Within r2SCAN on HSE06 geometries, Sb on N's site in wurtzite AlN in P63mc (charge +2, spin 1, about Cs symmetry, nucleus: Al with 4 N at 1.87 to 2.04 Å, 1 Sb at 2.56 Å and 3 Al at 2.57 to 2.58 Å, 2.56 Å from the atom with the most spin) (remark: the isotropic part lacks core polarization) is found to have an isotropic ²⁷Al hyperfine coupling a of -17.8 MHz and an axial ²⁷Al hyperfine coupling b (A∥ = a + 2b) of 2.58 MHz.

A Ge–Zr defect pair (GeAl–ZrAl) in corundum (Al2O3) (charge +1, spin 1/2, about C3 symmetry, nucleus: Al with 6 O at 1.82 to 2.03 Å, 3.76 Å from the atom with the most spin, mean of 3 alike) was studied in DD-PBE0 on HSE06 geometries (remark: this charge is never the stable one; the isotropic part lacks core polarization), where its isotropic ²⁷Al hyperfine coupling a equals 7.50 MHz and its axial ²⁷Al hyperfine coupling b (A∥ = a + 2b) equals 0.92 MHz.